Task: estimate the HSE06 result for Al at the C position (Al(C)) in CN4Si2 (#41) (remark: the carriers may be the host's own; a charge may not be stable; the host's gap may be too narrow; not checked against measurements).
Answer: (-3/-1) level relative to the valence band maximum 4.52 eV and (-3/-1) level's depth below the conduction band minimum 1.26 eV

Task: estimate the HSE06 result for Si at the Hf position neighboring Si at the Hf position (Si(Hf)–Si(Hf)) in monoclinic HfO2 (charge +1, spin 1/2, about C1 symmetry, nucleus: Hf with 7 O at 2.03 to 2.27 Å, 3.39 Å from the atom with the most spin) (remark: the isotropic part lacks core polarization).
Answer: hafnium-177 hyperfine interaction tensor eigenvalue closest to zero -6.18 MHz, ¹⁷⁷Hf A-tensor eigenvalue of intermediate magnitude -8.08 MHz and ¹⁷⁷Hf HFC principal value A_ii (greatest in magnitude) -8.70 MHz

Q: What does ωB97X-D3(BJ) give for the transition state of the gas-phase insertion Ta(CH3)3Cl2 + GeH2 → Ta(GeH2CH3)(CH3)2Cl2 (singlet path)?
A: The absolute frequency of the imaginary mode is 147 cm^-1, the tantalum–hydrogen interatomic distance for the additional bond joining the reactants is 2.24 Å, the Mayer bond order of the extra tantalum–hydrogen bond connecting the two reactant fragments is 0.20 and the overall charge on the first reactant's atoms by Hirshfeld (stockholder) partitioning is -0.07 e.

Task: estimate the r²SCAN+rVV10 result for the reaction O-ZnCl* + H2O → O-Zn(OH)* + HCl (co-reactant's ligand exchange; following O-H* + ZnCl2 → O-ZnCl* + HCl; the grafted Zn is bonded to one O and one OH of the surface) on amorphous InGaZnO4 with 6.9 OH per nm² (1.16 nm² cell) (remark: one patch of a glass that a learned potential made).
Answer: length of the newly formed Zn–O bond in the product 1.87 Å

Task: estimate the r²SCAN+rVV10 with HSE06 band edges result for interstitial Ta (Ta(i)) in rhombohedral Bi2Te3 (remark: a lower state may be missing; a charge may not be stable; a further charge may be stable; this method missed its lab check).
Answer: q_max (stable charge states) 5 e

Q: What does r²SCAN+rVV10 give for I-exchanged Si(110):H (one H per top Si atom) with 0.8 H per nm² converted to I (A = 1.25 nm² per surface cell) (remark: from a provisional projection)?
A: The ICOHP_avg,before of retained Si–Si back bonds for surface Si that ends up bonded to 1 added I is -5.56 eV and the mean ICOHP of remaining silicon–silicon back bonds after the modification at surface Si attached to 1 added I is -5.56 eV.

Task: estimate the r²SCAN result for Hf at the Zr position neighboring La at the Zr position (Hf(Zr)–La(Zr)) in monoclinic O2Zr (#14) (charge -1, atom: O with 2 Zr at 2.13 to 2.20 Å, 1 Hf at 2.14 Å and 1 La at 2.33 Å, 2.1 Å from the defect).
Answer: O Bader charge q (ground state) -1.35 e and Bader charge difference Δq of O (defective minus pristine crystal) 0.01 e

Task: estimate the r²SCAN result for Si on As's site at the Al core of the 30° Shockley partial in AlAs (F-43m) (Burgers vector 1/6⟨112⟩, line along ⟨110⟩, glide plane (111), core structure: glide set, with its core atoms paired along the line, one defect per 16.1 Å of line) (remark: this method missed its lab check in Si).
Answer: binding energy to the dislocation in charge state 0 (positive = attractive) 0.88 eV

Task: estimate the harmonic transition-state theory on optB88-vdW//rev-vdW-DF2 result for the reaction SiCl* + H* → HCl* + Si* on Si-terminated tetragonal MoSi2(112) precovered with 14.5 O per nm² (1.24 nm² cell) (remark: the same calculation in rev-vdW-DF2 missed its lab check on clean surfaces' barriers; the surface itself rearranges; the layer rearranges into a higher form than its reference, and a lower one may exist; the layer has a lower arrangement that the search missed; the barrier may be too high, as the path starts above the reactants' lowest state; may include a further rebuilding of the surface).
Answer: log₁₀(k_−1/s⁻¹), reverse step, per site with θ = 1 for each reacting adsorbate, T = 300 °C -5.8

Q: What does G0W0@ωB97X-D3(BJ)//ωB97X-D3(BJ) give for gaseous Mg(iPr)Cl (name: chloro(isopropyl)magnesium)?
A: The binding energy of occupied level 1, counted from the highest, with levels of like energy grouped is 8.9 eV.

Q: What does a mean-field microkinetic model on optB88-vdW//rev-vdW-DF2 (worse than guessing on published processes) give for Ru(0001) substrate under thermal ALD of Ru (Ru(dmpd)2 dose, then HI, then H2) (doses: 10 Pa for 2 s then 100 Pa for 10 s then 100 Pa for 10 s, with 5 s purges, dmpd: 2,4-dimethylpentadienyl) (remark: this model missed its lab check; the model has no sink for the precursor's carbon, so any that stays limits growth; self-limited growth, with solid C favoured)?
A: The net Ru gain per ALD cycle at a substrate temperature of 200 °C is 0.29 atoms/nm² and the net Ru gain per ALD cycle at a substrate temperature of 300 °C is 0.72 atoms/nm².

Task: estimate the ωB97M(2) with measured sublimation enthalpies result for the net reaction PtF6(gas) + 3 N2H4(gas) → Pt(solid) + 3 NHNH(gas) + 6 HF(gas) (remark: the same calculation in ωB97M-V missed its lab check).
Answer: Δ_rH(298 K) -7.33 eV

Q: What does r²SCAN give for a single Ar atom inserted into amorphous Ta2N (in one cell, at the most stable site, with nearby atoms N 2.71, N 2.72, Ta 2.74, N 2.81, Ta 2.82, Ta 2.86, N 2.92, N 2.97, Ta 3.17, Ta 3.30, Ta 3.38, Ta 3.47 Å away) (remark: a learned potential made the glass)?
A: The atoms-in-molecules (AIM) net charge on the Ar atom is -0.13 e, the approximate V̄_Ar per atom is 25.1 Å^3 and the maximum atomic displacement in the host (occurring for N) is 1.45 Å.

Task: estimate the HSE06 on r²SCAN geometries result for InAlP2 (P-4m2) with Be on 12.5% of the Al sites (1.4×10²¹ cm⁻³) (ordered alloy, periodic array of neutral dopants, at the undoped r2SCAN lattice, no spin-orbit coupling) (remark: not checked against measurements).
Answer: Ω_cell × rms hole–dopant matrix element M_kk′ for k and k′ 0.78 Å⁻¹ apart at 0.21 eV from the band edge 36 eV Å³

Task: estimate the LDA result for (Zn, Sb) co-doped rutile TiO2 with 2 Zn and 4 Sb on Ti sites in 12 formula units (lowest arrangement found, stress-free, space group Cmmm, the ideal rutile cell's axes a ≤ b) (remark: not checked against measurements).
Answer: a-axis length 4.600 Å, lattice parameter b 4.600 Å, unit-cell edge length c 3.016 Å and V per formula unit 31.90 Å^3

Task: estimate the PBEsol ΔSCF on r²SCAN+rVV10 geometries result for an O atom (bonded to C; O-C 1.17 Å; one of 2 alike) of intact adsorbed Mo(CO)6 on clean Pd(111) (coverage = 0.95/nm2) (remark: its lab check passed, but had no case like this; at best metastable, as a reacted form is lower).
Answer: O 1s binding energy (referenced to the Fermi level, calibrated to one measured line) 531.36 eV